Simulation summary

r2SCAN ΔSCF on r2SCAN+rVV10 geometries run on amorphous SiO₂ bearing 4.1 OH groups per square nanometer, C atom (in C3H8ClOSi; bonded to 2 H and 2 C) of the adsorbed product of the step O-Si(nPr)Cl2* + H2O → O-Si(nPr)Cl(OH)* + HCl (earlier: Si(nPr)Cl3 binds at O-H and loses Cl as HCl), adsorbate coverage of 0.69 per nm² (remark: not checked against measurements; one small patch, and a learned potential made the glass; the surface is metastable, as it has a lower form; the product may have lower forms) finished: core-level C 1s binding-energy shift (relative to C bonded to 2 H and 2 C in gaseous Si(nPr)Cl3) = -0.68 eV, initial-state part of the C 1s shift (relative to C bonded to 2 H and 2 C in gaseous Si(nPr)Cl3) = -0.13 eV, final-state (screening) part of the C 1s shift (relative to C bonded to 2 H and 2 C in gaseous Si(nPr)Cl3) = -0.55 eV
PBEsol ΔSCF on r2SCAN+rVV10 geometries run on clean monoclinic HfO₂(-111) surface, C atom (bonded to 2 H and 2 C; one of 2 alike) of intact adsorbed Ru(EtCp)2, adsorbate coverage of 0.76 per nm² (remark: not checked against measurements) finished: core-level C 1s binding-energy shift (relative to C bonded to 2 H and 2 C in gaseous Ru(EtCp)2) = -0.06 eV